Task: estimate the RPBE//rev-vdW-DF2 result for N2H4(ad) → 2 NH2(ad) on Mo(110) (NH precoverage: 12.5 nm⁻²) (1.12 nm² cell) (remark: the barrier may be too high, as the path starts above the reactants' lowest state; the reactant is unbound in this method, so this means little).
Answer: activation energy (Ea) relative to the adsorbed reactant state 1.40 eV